TPSSh run on BaSr3SeTe3 in Amm2, No. 38, biaxially strained by +1% in the (010) plane finished: theoretical smallest direct gap = 2.371 eV
DFT-HSE06 run on BiSbO4 in I41/amd, No. 141, cell parameters taken from BiVO4 finished: theoretical smallest direct gap = 3.529 eV, hole mass (harmonic mean over directions) = 0.669 m_e